Computed values

r2SCAN+rVV10 predicts that LiCoSe₂ (space group I-42d, No. 122) has a net magnetic moment μ of 0.00 μB/atom.
r²SCAN gives SrRhAs (space group P2₁3, No. 198) a ΔEf of -1.00 eV/atom.
PBE predicts that full-Heusler Fe₂TiGe has a net magnetic moment μ of 0.00 μB/atom.
r2SCAN+rVV10 (on a learned potential's structures, which DFT didn't relax again where its forces were small, with any size correction from that potential's own relaxations) gives KAgF2 (space group I41/amd) (ion: K, by: vacancy, directions: 1) a potassium vacancy migration energy of 0.40 eV.
r²SCAN gives CaLaCrO₄ (space group Aem2, No. 39) a ΔEf of -3.16 eV/atom.
r2SCAN+U predicts that FeCrF₆ (space group Fm-3m, No. 225) has a ΔEf of -2.81 eV/atom.
r2SCAN+rVV10 gives Cs₂Sn₄Se₉ (space group P1, No. 1) a ΔEf of -0.68 eV/atom.
r²SCAN predicts that orthorhombic cobalt diselenide (space group Pnnm, No. 58) has a ΔEf of -0.34 eV/atom. Measurements on CoSe2 (phase not stated) find a formation enthalpy of -118.4 kJ/mol, or -0.409 eV/atom (298.15 K, direct synthesis calorimetry).
r²SCAN gives τ-boride V₂Co₂₁B₆ (remark: the magnetic order is undecided) a maximum local moment m_max of 2.10 Bohr magnetons, a μ_0M_s of 1.04 T and a magnitude of the spin polarisation of the Fermi-level density of states of 33 %.
r²SCAN gives ScTh₂PS₄ (space group Pbam, No. 55) a theoretical density of 6.22 g cm⁻³, an energy relative to the most stable decomposition products of 119 meV/atom, a cohesion energy of 5.92 eV/atom and a DOS(EF) of 0.06 per eV per atom.
PBE predicts that KMgAlF₆ (space group Imma, No. 74) has a theoretical density of 2.65 g cm⁻³, an energy relative to the most stable decomposition products of -3 meV/atom and a cohesion energy of 4.83 eV/atom.
r2SCAN+rVV10 predicts that Rb₂K₂BaAs₂ (space group Pnma, No. 62) has a net magnetic moment μ of 0.00 μB/atom.
r²SCAN gives Ca₂CdTeO₆ (space group P2₁/c, No. 14) a bulk modulus B0 of 134 GPa.
PBEsol against the same mixture gives Li2PtS2 (space group Immm) (compare: mixture) an E(compound) − E(competing-phase mixture) in PBEsol of 109 meV/atom.
r²SCAN gives Ca2SiP4 (space group I-42d) a ΔEf of -0.82 eV/atom.
r²SCAN predicts that CaCo2B2 (space group I4/mmm) has a calculated energy gap of 0.00 eV.
r2SCAN+D4 gives NbI5 (space group P-1) a theoretical density of 5.05 g cm⁻³ and an energy relative to the most stable decomposition products of -52 meV/atom. As measured, NbI5 (phase not stated) has a density of 5.32 g/cm³.
r2SCAN+rVV10 predicts that RbTlS₂ (space group I-4m2, No. 119) has a theoretical density of 5.24 g cm⁻³, an energy relative to the most stable decomposition products of 21 meV/atom and a cohesion energy of 3.11 eV/atom.
r²SCAN gives ZnInSnN₃ (space group Cc, No. 9) a ΔEf of -0.08 eV/atom.
PBE gives K₂SrSmH₆ (space group P4/nmm, No. 129) a theoretical density of 3.08 g cm⁻³, an energy relative to the most stable decomposition products of 39 meV/atom and a DOS(EF) of 0.10 per eV per atom.
r²SCAN gives LiMoB4 (space group P6/mmm) a volume per atom of 8.9 Å3/atom.
PBE predicts that La₂Pt₃Al (space group R-3m, No. 166) has a volume per atom of 20.3 Å3/atom.
r2SCAN, harmonic gives Pd₂GaSn (space group P6₃/mmc, No. 194) a lowest zone-center optical phonon frequency from r2SCAN (imaginary modes shown as negative) of 45 1/cm, a largest vibrational wavenumber at the Brillouin-zone centre (r2SCAN, LO shift omitted) of 198 1/cm, a lowest cell-doubling phonon frequency (r2SCAN, negative if imaginary) of 32 1/cm, a frequency of the most unstable phonon mode from r2SCAN (negative, or 0 if all modes are stable) of 0 1/cm, a maximum phonon frequency (r2SCAN) of 211 1/cm and a r2SCAN phonon frequency averaged over all modes of 124 1/cm.
r²SCAN gives CaRuB2 (space group Pnma) a volume per atom of 12.4 Å3/atom.
r²SCAN gives Rb₂OsNbO₆ (space group Fm-3m, No. 225) a volume per atom of 12.7 Å3/atom.
r²SCAN gives Cs2TcF7 (space group P4/nmm) a ΔEf of -2.56 eV/atom.
r²SCAN gives CsTi₂Cl₇ (space group P2/c, No. 13) a theoretical density of 2.95 g cm⁻³, an energy relative to the most stable decomposition products of -15 meV/atom and a cohesion energy of 3.96 eV/atom.
r2SCAN+rVV10 gives Rb₃AgSnO₅ (space group P-1, No. 2) a ΔEf of -1.37 eV/atom.
HSE06 gives LiNdGeO₄ (space group Pbcn, No. 60) (remark: 4f levels left out) a calculated min. direct gap of 6.15 eV.
PBEsol+DMFT at 600 K, paramagnetic predicts that MnTi₂O₄ (space group P4₁, No. 76) (double counting: following, kelvin: 600) has an Eg (DMFT, paramagnetic) of 0.0 eV and a largest long-lived local moment along one axis in paramagnetic DMFT of 4.8 Bohr magnetons.
r²SCAN gives TlYTe₂ (space group I4/mcm, No. 140) a volume per atom of 36.1 Å3/atom.
r2SCAN+U predicts that Ra₂FePdO₆ (space group P2/c, No. 13) has a volume per atom of 15.4 Å3/atom.